* tetragonal Li5O4Tl (P4_2/nmc): hybrid DFT (HSE06) calculated least direct gap 3.30 eV, calculated band gap with spin-orbit coupling 3.31 eV, calculated least direct gap with spin-orbit coupling 3.31 eV
* tetragonal AgCs5I4 (I4/mmm): r2SCAN+rVV10 electrons per atom (filled shells, Cs 5p) 6.0, band centre from the valence band top (filled shells, Cs 5p) -8.76 eV, electrons per atom (filled shells, Ag 4d) 10, band centre from the valence band top (filled shells, Ag 4d) -2.84 eV, electrons per atom (filled shells, I 5p) 5.8, band centre from the valence band top (filled shells, I 5p) -2.26 eV
* orthorhombic CaOSeZn (Cmc2_1): DFT (r2SCAN) electron density of states mass 0.26 m_e, effective density of conduction states at 300 K 3.3e+18 per cm³, distance to the next conduction band 1.34 eV, hole mass 0.51 m_e, hole density of states mass 0.87 m_e, effective density of valence states at 300 K 2e+19 per cm³
* monoclinic Ba4F2NO (P2/m): DFT (r2SCAN) mean Bader charge (Ba) 1.30 e, mean Bader charge (O) -1.49 e, mean Bader charge (N) -1.88 e, mean Bader charge (F) -0.91 e
* rhombohedral Ba2CsO6Re (R-3): DFT (r2SCAN) electron mass (in the ab plane) 1.5 m_e, electron mass (along c) 1.1 m_e
* tetragonal AlAu2GaSr (P4/nmm): DFT (r2SCAN) permittivity at 633 nm (ε1) -18, permittivity at 633 nm (ε2) 16
* tetragonal Cu2Hf2Sn (P4/mbm): DFT (r2SCAN) quadrupole coupling size (Cu) 27.3 MHz, highest NQR line (Cu) 15.3 MHz, field gradient Vzz (Sn) 1.57 ×10²¹ V/m², field gradient's asymmetry (Sn) 0.00
* monoclinic C10H6Cu2N4 (C2/c): hybrid DFT (HSE06) calculated least direct gap 2.85 eV, calculated band gap with spin-orbit coupling 2.74 eV
* triclinic C10H16F6N10O2Si (P-1): hybrid DFT (HSE06) calculated band gap 4.53 eV
* rhombohedral Ag6Au12Cu (R-3): DFT (r2SCAN) nearest neighbours (Cu–Au) 2.81 Å, nearest neighbours (Ag–Ag) 2.85 Å, nearest neighbours (Ag–Au) 2.88 Å
* monoclinic C9H8N2 (Pc): r2SCAN+rVV10 shifted to the HSE06 gap onset of direct absorption at 1 per μm 4.04 eV, calculated onset above band gap 0.00 eV, onset of direct absorption at 10 per μm 4.18 eV, direct absorption at 589 nm 0.00 per μm, efficiency of an ideal solar cell 0.5 μm thick by direct absorption 0.0 %
* tetragonal LaMg9Pt2 (I4_1/amd): DFT (r2SCAN) reflectance (450 nm) 60 %, reflectance (550 nm) 67 %, reflectance (633 nm) 70 %, reflectance (650 nm) 71 %